Calculated properties

At the LDA level, Ta3NbSe8 [P-6m2] shows an electronic density of states near the Fermi level (within about 0.4 eV) of 0.553 states/eV per atom.

At the PBEsol level, orthorhombic Hf$_4$Tl$_2$Sn [Cmmm] shows an electronic density of states near the Fermi level (within about 0.4 eV) of 0.441 states/eV per atom and a formation energy referenced to the P6/mmm phases of Hf$_4$Tl$_3$ and Hf$_4$Sn$_3$ of -14.50 meV/atom.

At the LDA level, monoclinic Ti$_3$PdSi$_4$ [Pm] shows an electronic density of states near the Fermi level (within about 0.4 eV) of 0.637 states/eV per atom.

According to revPBE, Sb$_\text{Sn}^{×}$ (site 3 of 3) in monoclinic Ag$_{10}$Cu$_2$Sn$_3$Sb [Pm] (32-atom host supercell) has an electronic density of states near the Fermi level (within about 0.4 eV) of 0.240 states/eV per atom.

At the LDA level, C$_\text{N}$ (next to 2 Hf and 4 Ti) in triclinic HfTi$_5$N$_6$ [P-1] (1 of 12 replaced) shows an electronic density of states near the Fermi level (within about 0.4 eV) of 0.384 states/eV per atom.

At the optB88-vdW level, orthorhombic TaWS$_4$ [Pmma] shows an electronic density of states near the Fermi level (within about 0.4 eV) of 0.406 states/eV per atom.

At the PBE+D3(BJ) level, Cl substituting for S (site 4 of 4) in Mo3ReS8 [Pmm2] (6.25% Cl) (remark: doubtful: the average over energy may be far from the value at the Fermi level itself, and can even change the other way) shows an electronic density of states near the Fermi level (within about 0.4 eV) of 0.355 states/eV per atom.

At the LDA level, Pd substituting for Li (site 1 of 2) in Li2NbOsO6 [R3] (1 in 8) shows an electronic density of states near the Fermi level (within about 0.4 eV) of 0.471 states/eV per atom.

At the PBEsol level, tetragonal Fe$_2$NiPt$_5$ [I4/mmm] shows an electronic density of states near the Fermi level (within about 0.4 eV) of 1.019 states/eV per atom, a spin polarisation near the Fermi level of -49.58 %, a largest single-site spin moment (m$_{max}$) of 3.202 μB and a formation energy referenced to the Pm-3m phases of FeNi$_3$ and FePt$_3$ of -11.58 meV/atom.

According to PBE+D2, orthorhombic Ru$_2$Br$_3$I$_3$ [Amm2] has an electronic density of states near the Fermi level (within about 0.4 eV) of 0.639 states/eV per atom.

At the PBE level, Al$_\text{Si}$ (next to 6 Co, 1 Ru and 6 Si) in rhombohedral RuCo$_3$Si$_4$ [R3] (25% Al doping) shows an electronic density of states near the Fermi level (within about 0.4 eV) of 0.587 states/eV per atom, a spin polarisation near the Fermi level of -21.28 %, a net magnetic moment of the simulation cell (spin only) of 1.553 μB and a largest single-site spin moment (m$_{max}$) of 0.484 μB.

At the PBE+D3(BJ) level, As on the S site ($\mathrm{As_{S}}$) (site 2 of 2) in ordered HfS$_{0.5}$Se$_{0.5}$Te [Cm] (substitution level 1/4) shows an electronic density of states near the Fermi level (within about 0.4 eV) of 0.236 states/eV per atom.

At the r2SCAN+rVV10 level, Cu$_\text{Ni}$ in tetragonal NiMn [P4/mmm] (1 of 18 replaced) shows an electronic density of states near the Fermi level (within about 0.4 eV) of 0.619 states/eV per atom, a net magnetic moment of the simulation cell (spin only) of 0.004 μB and a largest single-site spin moment (m$_{max}$) of 3.323 μB.

According to r²SCAN, Sn$_\text{Ge}$ (site 1 of 2) in R8 Ge (12.5% Sn doping) (remark: doubtful: the cells may differ in a second way, such as a distortion that only some of them made, so their differences needn't come from the stated change) has an electronic density of states near the Fermi level (within about 0.4 eV) of 0.202 states/eV per atom.

At the PBEsol level, rhombohedral AgFeO$_2$ [R-3m] shows an electronic density of states near the Fermi level (within about 0.4 eV) of 0.672 states/eV per atom, a spin polarisation near the Fermi level of -83.14 % and a largest single-site spin moment (m$_{max}$) of 1.054 μB.

At the r²SCAN level, monoclinic AlNi [C2/m] shows an electronic density of states near the Fermi level (within about 0.4 eV) of 0.419 states/eV per atom.